Q: What does r²SCAN+rVV10 give for the band of the Si-O stretch of OH bonded to Hf and Si (one mode per cell) at the reacting site before the step O-Hf(OMe)3* + H2S → O-Hf(OMe)2(SH)* + MeOH (earlier: Hf(OMe)4 monomer binds at O-H and loses OMe as MeOH) on α-cristobalite SiO2(101) surface with 4.9 single silanol groups per nm² (slab model with a cell area of 1.6 nm²)?
A: The mean length of the stretching bonds is 1.665 Å and the Cartesian force constant between the bond's two atoms (along the bond) is 20.3 eV/Å².